[HSE] trigonal Ga5AlN6 in P3m1, No. 156: computed smallest direct gap = 3.269 eV
[r²SCAN] Cd2HgZnSe4 in Amm2: computed smallest direct gap = 0.582 eV
[DD-RSH-CAM] rhombohedral CsRb2YI6 in R3, No. 146: computed smallest direct gap = 6.448 eV
[Hartree-Fock] triclinic Tl2SiSe3 in P-1, No. 2, ε_biax = -2.4% in the (001) plane, all other strains zero: computed smallest direct gap = 7.383 eV
[LC-ωPBE] rhombohedral CaYPS in R3m, No. 160: computed smallest direct gap = 6.584 eV
[HSE] monoclinic K2GaYO4 in P2/m, No. 10, using the K2GaInO4 cell parameters: computed smallest direct gap = 4.604 eV
[DD-RSH-CAM] orthorhombic SnO in Pmn2_1, No. 31, shear strain of +2.4% between the [100] and [001] directions: computed smallest direct gap = 3.033 eV; vs experimental value: unstrained SnO (P4/nmm): smallest direct gap 2.5 eV
[LDA] Si7Sn in I-42m: computed smallest direct gap = 0.492 eV
[revTPSS] orthorhombic CdMgSSe in Pmm2, No. 25: computed smallest direct gap = 1.817 eV
[r²SCAN0] tetragonal GeSiC2 in P-4m2, No. 115: computed smallest direct gap = 3.591 eV
[GW (G₀W₀@HSE06)] Au2BrI in P-421m, +0.5% uniaxial strain along [110]: computed smallest direct gap = 2.830 eV
[HSE] orthorhombic GeClI in Pnma, No. 62: computed smallest direct gap = 3.243 eV